## clean α-Al2O3(0001), surface Al atom (bonded to 3 O, and to O of the adsorbate; 0.3 Å above the adsorbate-free surface's top heavy atom) beside intact adsorbed EtCOOH, adsorbate coverage of 0.73 per nm²
r2SCAN on r2SCAN+rVV10 geometries results
remark: at best metastable, as a reacted form is lower
Bader charge of Al (ground state): 2.48 e
Bader charge of Al (with the core hole, counting its charge): 2.99 e

## loss of H⁺ from H2O2 to give HO2⁻ in water, ligand, in any protonation state: peroxide
PBE0-D3(BJ)/SMD//B3LYP-D4 with 12 explicit outer waters results
remark: the method's mean absolute error on like measurements is 1.6 log units
pKa at 25 °C: 8.1

## short-circuited ZrB2(0001)/HfO2(001)/ZrB2(0001) capacitor with a polar Pca2_1 film and B-terminated electrodes, 8 cation layers thick, AlB2-type ZrB2 strained to match the film, single domain with abrupt interfaces, polarization relative to cubic fluorite, layers numbered along the polarization direction
r2SCAN+rVV10 results
remark: not checked against measurements
out-of-plane polar cation-anion offset in cation plane 2: 0.31 Å
out-of-plane polar cation-anion offset in cation plane 3: 0.33 Å
out-of-plane polar cation-anion offset in cation plane 4: 0.34 Å
out-of-plane polar cation-anion offset in cation plane 5: 0.34 Å
out-of-plane polar cation-anion offset in cation plane 6: 0.35 Å
out-of-plane polar cation-anion offset in cation plane 7: 0.34 Å

## quartz (silicon dioxide) in P3_221, no. 154, oxygen–silicon divacancy (V_O–V_Si), charge +1, spin 1/2, about C1 symmetry, nucleus: Si with 4 O at 1.57 to 1.90 Å, 1.9 Å from the atom with the most spin
DFT-HSE06 results
remark: this charge is never the stable one; the isotropic part lacks core polarization
isotropic ²⁹Si hyperfine coupling a: 10.9 MHz
axial ²⁹Si hyperfine coupling b (A∥ = a + 2b): -1.04 MHz

## C on Si's site near the interface of nitrided SiO2 on 4H-SiC(11-20), 2.3 Å into the 4H-SiC from interface 2, at a site bonded to 3 C + 1 N
DFT-HSE06 results
remark: one site in one model
net spin moment (charge state -1): 1 μB
length of the C atom's shortest bond, to C (charge state -1): 1.56 Å
intrinsic atomic orbital (IAO) charge of the C atom (charge state -1): 0.01 e
largest Hirshfeld spin of one atom, on C (charge state -1): 0.47 μB

## complex of B-for-Ga and Sc-for-Ga substitutions at a (10-10)-plane 180° domain wall in the wurtzite phase of GaN, (10-10) IDB*, defect charge q = 0, sites (0.333, 0.667, 0) and (-0.333, 0.333, -0.5) referred to the non-polar parent structure, wall area per defect 99 Å²
r2SCAN+rVV10 results
remark: not checked against measurements
binding energy to the wall (positive if they attract): 0.204 eV
size of its energy difference between the two domains: 0.080 eV

## a free-standing (011) film of 7 cation layers cut from non-polar orthorhombic (Pbcn) Hf0.5Zr0.5O2, indexed on a 4.9 × 5.7 × 5.2 Å cell, Hf and Zr in alternate planes, bare
r2SCAN+rVV10 results
remark: not checked against measurements
spacing between cation layers 1 and 2 (counted from the face with the higher vacuum level): 1.569 Å
spacing between cation layers 2 and 3 (counted from the face with the higher vacuum level): 1.953 Å
spacing between cation layers 3 and 4 (counted from the face with the higher vacuum level): 1.953 Å
spacing between cation layers 4 and 5 (counted from the face with the higher vacuum level): 1.953 Å
spacing between cation layers 5 and 6 (counted from the face with the higher vacuum level): 1.930 Å
spacing between cation layers 6 and 7 (counted from the face with the higher vacuum level): 1.576 Å

## Ca/V co-doped rocksalt AlN with 25% Ca and 12.5% V on the cation sites, zero external stress, random alloy modelled by one Al30Ca12V6N48 SQS
DFT (LDA) results
remark: the same calculation in HSE06 missed its lab check
calculated band gap (counting any defect levels): 0.7 eV